Calculations on a defect pair of Zn incorporated on the In sublattice and Zr incorporated on the In sublattice in bixbyite In2O3 (Ia-3, No. 206) with HSE06 hybrid DFT yield a pairing energy for Zn_In^{0} + Zr_In^{+} → (Zn_In-Zr_In)^{+} (positive = bound) of 0.18 eV and a pairing energy for Zn_In^{-} + Zr_In^{+} → (Zn_In-Zr_In)^{0} (positive = bound) of 0.48 eV.